Calculated properties

r²SCAN molecular dynamics predicts that a recoil event initiated on the silicon sublattice of Si$_{2}$N$_{2}$O (sinoite structure, c < b < a, PKA bonded to 3 N and 1 O, 200-atom cell, 0 K, recoil along [-1 0.3 -0.33], 23° from the nearest bond direction, impact parameter 0.6 Å to the O atom 1.5 Å ahead) (remark: this method missed its lab check in oxides) has a TDE for any surviving defect of 31.1 eV and a minimum recoil energy to create a vacancy–interstitial pair of either the recoiling atom or another atom of 31.1 eV.
r²SCAN molecular dynamics gives a recoil event initiated on the tungsten sublattice of WS$_{2}$ (2H polytype, 6-fold S-coordinated, 150-atom supercell at 0 K, r2SCAN+rVV10 lattice constants, recoil along [0.69 0.31 -1 -0.51], 31° from the nearest bond direction, impact parameter 1.2 Å to the S atom 2.1 Å ahead) (remark: not checked against measurements) a TDE for any surviving defect of 16.4 eV and a minimum recoil energy to create a vacancy–interstitial pair of either the recoiling atom or another atom of 16.4 eV.